* HfO2 (space group Pca21), Si on Hf's site next to Ti on Hf's site, charge -3, spin 3/2, about C1 symmetry: PBEsol on HSE06 geometries (remark: a state with opposed spins is lower; the ground state is unsure; the electron may be partly the host's own) total spin-up minus spin-down population of the Hf atoms 0.28 electrons, total spin-up minus spin-down population of the O atoms 0.68 electrons, total spin-up minus spin-down population of the Si atoms 0.56 electrons, total spin-up minus spin-down population of the Ti atoms 1.48 electrons
* ordered Hf0.5Zr0.5O2 (space group Pc), La(Zr)-Y(Zr) pair, polar o-phase, (001) planes stacked Hf/Zr/Hf/Zr, q = -1, spin state S = 1/2, local symmetry ~C1: HSE06 (remark: this charge is never the stable one) total spin-up minus spin-down population of the Hf atoms -0.01 electrons, total spin-up minus spin-down population of the La atoms 0.03 electrons, total spin-up minus spin-down population of the O atoms 0.99 electrons, total spin-up minus spin-down population of the Y atoms -0.01 electrons, total spin-up minus spin-down population of the Zr atoms -0.01 electrons